Calculated properties

Within a mean-field microkinetic model on optB88-vdW//rev-vdW-DF2 (worse than guessing on published processes), thermal ALD of NbSi2 on Si-terminated NbSi2(10-12) from NbI5, then SiH3CH3 (doses: 10 Pa for 2 s then 100 Pa for 10 s, with 5 s purges) (remark: this model missed its lab check; some by-products' volatility is assumed; saturation is unsure, as dense layers rebuild the surface; etching; that may be false, as this functional puts deposition too far uphill; the amount may depend on the film's assumed reach; the outcome rests on a by-product's vapour pressure, which is very unsure) is found to have a net areal density of Nb atoms added per cycle at 200 °C of -5.0 atoms/nm² and a net areal density of Si atoms added per cycle at 200 °C of -10 atoms/nm².